Calculated properties

Within HSE06 (partly with r2SCAN force constants) + T-matrix and Boltzmann transport, Ca on Si's site in 3C-SiC (F-43m) (charge +1, 3 unpaired electrons, no free-carrier scattering, 1e20 defects/cm³) (remark: the same calculation in r2SCAN missed its lab check on dopants that give free carriers; the defect's scattering is probably a little low; leaves out scattering by the defect's spin or reorientation; from a small supercell, whose images affect the defect strongly) is found to have a mean defect-induced phonon scattering rate at 2 THz of 87 ns⁻¹, a mean defect-induced phonon scattering rate at 3 THz of 28 ns⁻¹, a mean defect-induced phonon scattering rate at 4 THz of 140 ns⁻¹, a mean defect-induced phonon scattering rate at 6 THz of 53 ns⁻¹, a mean defect-induced phonon scattering rate at 8 THz of 91 ns⁻¹ and a mean defect-induced phonon scattering rate at 12 THz of 140 ns⁻¹.